Calculated properties

Compound & System & Functional & Remark & Result \\
\hline
AsEt3 adsorbed on hydroxylated α-Al2O3(0001), with 15.3 bridging OH per nm² & coverage 0.73 × 10¹⁴ cm⁻², molecular state & HSE06-D3//r2SCAN+rVV10 & not checked against measurements & ΔE_ads (negative means binding) -0.86 eV \\
adsorption structure of HF on bare, non-hydroxylated β-Si3N4(10-10) & coverage 0.76 per nm², reacted: split into F (on Si) and H (on N), 1 F-H bond opened & ωB97M-V//r2SCAN+rVV10 & not checked against measurements; other products may be lower & reactive chemisorption energy, gas-phase reference (negative = exothermic) -4.79 eV \\